{"formula": "interstitial Fe near the interface of SiO2 on Si(001) (model 2)", "case": "1.5 Å into the Si from interface 1, bonded to 4 O at charge +2, bonded to 6 Si at charge -2", "xc": "HSE06", "remark": "one site in one model; the defect moves or rebonds away from this site; a charge may be bound only by the small cell; this method missed its lab check", "isotropic Fe-57 hyperfine coupling constant of the atom with the largest spin density, charge state +1 [MHz]": -59.2}
{"formula": "free-standing ZrO2 slab (parent phase: polar orthorhombic Pca21, orientation: (001), cation layers: 2)", "case": "polar axis: c, adsorbed H2O: 2 per face, cell area: 27 Å²", "xc": "r2SCAN+rVV10", "remark": "not checked against measurements; it may have no barrier to the lower form; sensitive to the arrangement of H; only metastable; the k-mesh can miss a band edge", "electron affinity E_vac − E_C (bulk E_C, surface with positive bound polarization charge) [eV]": 1.36, "electron affinity E_vac − E_C (bulk E_C, surface with negative bound polarization charge) [eV]": 1.62}
{"formula": "ZrN/Zn0.67Mg0.33O/ZrN stack in short circuit ((0001)-oriented wurtzite film, N-terminated (111) electrodes)", "case": "8 cation layers thick, ordered alloy with zigzag minority-cation chains, rock-salt ZrN strained to match the film, abrupt single-domain model, interface with the polarization pointing away from it", "xc": "r2SCAN+rVV10", "remark": "not checked against measurements; an electrode reconstructed", "distance along the interface normal from the film's last cations to the 1st electrode layer [Å]": 3.12, "rumpling of the electrode's first atomic plane [Å]": 0.04, "areal Bader charge density of the nearer half of the electrode [e/nm²]": 3.62, "average net Bader charge of the outermost O in the film [e]": -1.40, "furthest extent of the film's oxygen beyond its last cation layer towards the electrode [Å]": 0.59}
{"formula": "amorphous Si3N4 with 4.3 NH2 and 4.3 NH per nm²", "case": "reaction N-H* + InMe3 → N-InMe2* + CH4 (first ligand exchange), 1.16 nm² cell", "xc": "r2SCAN+rVV10", "remark": "its edge-sharing tetrahedra may be unusually reactive; one patch of a glass that a learned potential made", "highest occupied level of the slab relative to the vacuum level after the reaction and removal of any gaseous product [eV]": -4.73, "lowest unoccupied orbital energy of the slab on the vacuum scale after the step, once any gaseous product has left [eV]": -1.12, "change in outward dipole moment per cell from the pre-reaction to the post-reaction surface (any gaseous product removed) [e Å]": -0.18}
{"formula": "hexagonal La2O3", "sg": "P-3m1", "case": "Si on La's site next to a vacancy of O, charge +1, at a 4-fold site of O, C1 but nearly Cs symmetry, local vibrational mode: the highest of 3", "xc": "r2SCAN", "remark": "its lab check passed, but had no case like this", "harmonic vibrational frequency shift on substituting ³⁰Si for the defect's ²⁸Si [cm-1]": -9.2}
{"formula": "α-aluminium oxide", "sg": "R-3c, no. 167", "case": "Ca_{Al}, charge +1, spin 1, about C1 symmetry, nucleus: Al with 6 O at 1.80 to 2.05 Å, 2.0 Å from the atom with the most spin, mean of 2 alike", "xc": "DD-PBE0 on HSE06 geometries", "remark": "the isotropic part lacks core polarization", "isotropic hyperfine parameter a for ²⁷Al [MHz]": -8.07, "axial part b of the aluminum-27 hyperfine interaction (A∥ = A_iso + 2b) [MHz]": -0.29}
{"formula": "a free-standing (111) film of 6 cation layers cut from polar orthorhombic (Pca21) ZrO2", "case": "polar axis c, with 1 × (OH⁻ added on the positive face and H⁺ added on the negative face), doped with 2 Gd for Zr and 1 O vacancy per 46 Å² cell, dopants in the outermost cation layer at the polarization's negative face", "xc": "LDA on r2SCAN+rVV10 geometries", "remark": "the same calculation in r2SCAN+rVV10 missed its lab check; includes a lasting rearrangement of the host; the doped film is only metastable with the dopants in the middle", "E_seg relative to the slab center (negative favors segregation) [eV per Gd]": -0.615}
{"formula": "aqueous conversion of [Ce(C6H5O7)(OH)(H2O)4]⁻ (distorted dodecahedral, doublet, ligand bound by 1 alcohol OH and 2 carboxyl O, protonated at coordinated alcohol O) to [Ce(C6H5O7)(OH)(H2O)3]⁻ (pentagonal bipyramidal, doublet, ligand bound by 1 alcohol OH and 2 carboxyl O, protonated at coordinated alcohol O)", "case": "balanced by liquid water; ligand, in any protonation state: citrate", "xc": "r2SCAN-D4/SMD//B3LYP-D4 with no outer waters", "remark": "not checked against measurements; Ce's f orbital was held fixed, which can move it by several kJ/mol", "ΔG° at 25 °C [kJ mol⁻¹]": -4.6}
{"formula": "Ge–H bond cleavage by H2O in the Ge(GeH3)(SiH3)2–H cluster model of SiGe in aqueous solution", "case": "model with 3 extra explicit waters, reacting directly in pure water without forming an adduct", "xc": "ωB97M-V/SMD//B3LYP-D4", "remark": "this method missed its lab check; the change with temperature is unreliable; ωB97M-V's barriers for Ge and SiGe are far above those from measured etch rates", "ΔG‡ at 80 °C (maximum rise in G from the reactants or any prior minimum) [kJ mol⁻¹]": 202.0, "log10 of the per-bond transition state theory rate in s⁻¹ at 80 °C in pure H2O": -17.0, "ΔG‡ at 160 °C (maximum rise in G from the reactants or any prior minimum) [kJ mol⁻¹]": 213.8, "log10 of the per-bond transition state theory rate in s⁻¹ at 160 °C in pure H2O": -12.8}
{"formula": "4H-carborundum", "sg": "P6_3mc, no. 186", "case": "Ta_{C}, polytype 4H, site C(k), defect charge +2, unpaired electrons: 1, Ta off-site after relaxation", "xc": "HSE06", "remark": "from a small supercell, whose images affect the defect strongly", "Ta–Si distance (4th nearest Si among the neighbors of Ta and of its original site) [Å]": 2.64, "Ta–Si bond-stretching force constant (4th closest Si atom among the neighbours of Ta and of its original site) [eV/Å²]": 5.9}
{"formula": "Al8SbAs7", "sg": "F-43m", "case": "interstitial Mg, an ordered alloy", "xc": "HSE06", "Mg–As nearest-neighbour bond length for charge +2 [Å]": 2.53}
{"formula": "orthorhombic hafnium dioxide (HfO2)", "sg": "Pca2_1, no. 29", "case": "F_{O}-La_{Hf} complex, charge +1, spin 1/2, on the O site with 3 Hf at a mean 2.10 Å, about C1 symmetry, nucleus: O with 3 Hf at 2.03 to 2.14 Å, 4.54 Å from the atom with the most spin", "xc": "DD-PBE0 on HSE06 geometries", "remark": "a lower, rearranged state exists; the electron may be partly the host's own", "isotropic ¹⁷O hyperfine constant A_iso [MHz]": -2.69, "A_dip(¹⁷O) (A∥ = A_iso + 2A_dip) [MHz]": -3.60, "nuclear quadrupole coupling constant of ¹⁷O [MHz]": 1.46, "local spin population from Voronoi analysis [electrons]": 0.020}
{"formula": "an extra Ir atom in amorphous Ta3N5", "case": "charge +2, mean over cells", "xc": "r2SCAN+rVV10 on r2SCAN geometries", "remark": "not checked against measurements; a learned potential made the glass; a lower path may be missing; charge or spin leaves the guest in some cells", "migration barrier over 10 Å from the lowest-energy site [eV]": 2.54}
{"formula": "the reaction Al(CH3)2Cl* → Al(CH3)Cl* + CH3* on Al/Ir-terminated IrAl(110) precovered with 7.8 CH3 per nm²", "case": "1.02 nm² cell", "xc": "rev-vdW-DF2", "remark": "this method missed its lab check on clean surfaces' barriers; the barrier may be too high, as the path starts above the reactants' lowest state; a structure isn't fully relaxed; it binds differently on the clean surface; the clean surface's value is doubtful", "transition-state destabilisation relative to the clean surface, both energies referenced to the gas (positive = less stable) [eV]": 3.65}
{"formula": "α-cristobalite SiO2(101) with 4.9 single silanols per nm²", "case": "band of the antisymmetric deformation of CH3 bonded to Si (6 modes per cell) at the reacting site before the step O-SiMe3* + AlMe2(OiPr) → O-AlMe(OiPr)* + SiMe4 (earlier: SiMe3(NMe2) binds at O-H and loses NMe2 as HNMe2), 1.6 nm² cell", "xc": "rev-vdW-DF2", "remark": "such values missed their lab check in r2SCAN+rVV10", "intensity-weighted harmonic frequency ΣI_iω_i/ΣI_i [cm-1]": 1414}
{"formula": "IrCl(CO)3 + SiH2Cl2 → Ir(SiHCl2)(CO)3 + HCl (silylation, gas phase)", "xc": "PW6B95-D3(BJ)//ωB97X-D3(BJ)", "remark": "not checked against measurements", "298 K enthalpy of the transition structure for elementary step 1 of 2 on the singlet PES relative to infinitely separated reactants [kJ mol⁻¹]": 20.1}